crystal	symmetry	system	method	remark	result
the reaction SiHCl2* → SiHCl* + Cl* on Si-terminated C54-TiSi2(111)	-	-	harmonic transition-state theory on rev-vdW-DF2	this method missed its lab check on barriers	log10 of the forward rate constant in s⁻¹ (200 °C) 10.8; log10 of the forward rate constant in s⁻¹ (300 °C) 11.1; log10 of the forward rate constant in s⁻¹ (400 °C) 11.3; log10 of the backward rate constant in s⁻¹ (300 °C, per site at unit coverages) 10.5
Cu3SbSe4	I-42m	r2SCAN structure	LAK + Boltzmann transport with a constant relaxation time	the same calculation in r2SCAN missed its lab check on Hall coefficients for a constant mean free path	ordinary weak-field Hall coefficient at 295 K (negative if electron-like) (field along a) 3.92 ×10⁻¹⁰ m³/C; ordinary weak-field Hall coefficient at 295 K (negative if electron-like) (field along c) -20.5 ×10⁻¹⁰ m³/C; ordinary weak-field Hall coefficient at 295 K (negative if electron-like) (averaged over directions) -4.23 ×10⁻¹⁰ m³/C